First-principles data

formula; symmetry; functional; remark; total-energy difference E − E_R3m [meV per atom]
3C-SiC; F-43m; PBE; doubtful: it includes the strain energy of another functional's geometry; 0.52